First-principles data

compound, case, functional, remark, overall reaction energy per atom removed [eV]
α-AlF3(01-12) plus one AlF3 unit, "reaction Al* + 3 F* + N2H4(g) → AlF3(N2H4)(g) at the added Al atom (originally bonded to 5 F), surface unit cell of 1.92 nm²", ωB97M-V//r2SCAN+rVV10, not checked against measurements, 1.51
"fluorinated bixbyite In2O3(111), with 3.4 F per nm²", "reaction In* + 3 F* + 3 CH3COOH(g) → In vacancy + In(CH3COO)3(g) + 3 HF(g) at a top In atom (originally bonded to 3 O and 3 F), 1.78 nm² cell", rev-vdW-DF2//r2SCAN+rVV10, r2SCAN+rVV10 missed its lab check on which materials etch, 4.19
AgCl(100) slab, "reaction Ag* + Cl* + C2H6(g) → Ag vacancy + Ag(C2H5)(g) + HCl(g) at a top Ag atom (originally bonded to 4 Cl), surface unit cell of 1.81 nm²", r2SCAN+rVV10, "this method missed its lab check on which materials etch; the whole slab distorted, so it may not be the real surface", 4.57
fluorinated (-111) facet of m-HfO2 carrying 18.3 F per square nanometre, "reaction Hf* + 4 F* + 2 NH3(g) → Hf vacancy + HfF4(NH3)2(g) at a top Hf atom (originally bonded to 6 F; already out on the surface, 6.3 Å from its lattice site), surface: rebuilt, cell area: 1.31 nm²", RPBE//r2SCAN+rVV10, "not checked against measurements; the surface has many rebuilt forms, and lower ones may exist; the surface is metastable, as it has a lower form", -0.34